Formula	Space group	Case	Method	Result
ZnCd₄Se₂Te₃	R3m	-	PET-OMat-S+D3(BJ) (machine-learned potential)	lowest zone-center optical phonon frequency (negative if imaginary) 19.82 cm^-1
t-lanthanum vanadate	-	Pt_V, Pt doping level: 25%	optB88-vdW	net spin magnetization integrated over the cell 1 μ_B; largest local magnetic moment (spin contribution) 0.404 μ_B
Ti₄SrO₈	R3̄m	La_Sr, substitution level 1/4	PBEsol	ΔE_sub -0.40 eV
Zr4CuC2N	R-3m	(11-20) surface, 6.6 Å film	r²SCAN	specific surface energy 2.49 J m-2
Ga₂ZnAu₂La(112̄0) slab	P3̄m1	d_slab = 4.4 Å	PBEsol	WF 4.25 eV
UI₂O₈	P2₁/c	-	r²SCAN	calculated widest band gap in the vicinity of the Fermi level 2.604 eV; calculated ε(lowest unoccupied) − ε(highest occupied) 2.604 eV
PdNa₂H₆	Fm3̄m	-	PET-OMat-S (machine-learned potential)	GH 13.85 GPa; isotropic Young's modulus in the Voigt–Reuss–Hill (VRH) scheme 34.37 GPa; C11 39.55 GPa; C12 13.37 GPa; C44 14.38 GPa; VRH Poisson's ratio 0.241
TlLu₂F₇(100) slab	Cmmm	d_slab = 6.9 Å	HSE06	calculated energy gap 6.70 eV
CuAg₂FrSe₂	C2/m	Pb_Ag, substitution level 1/8	PBEsol+U	net spin magnetization integrated over the cell 0.999 μ_B; largest local magnetic moment (spin contribution) 0.218 μ_B
TaSe2	P-6m2	Sb substituting for Ta (site 1 of 3), 1 in 12	r²SCAN	average DOS within approximately ±0.4 eV of the Fermi level 0.588 states/eV per atom
GaCd₂Mg	Cmcm	-	M06-SX	average DOS within approximately ±0.4 eV of the Fermi level 0.240 states/eV per atom
RuPtNiAl3	P4mm	(110) surface, 4.3 Å film	HSE06	WF 4.85 eV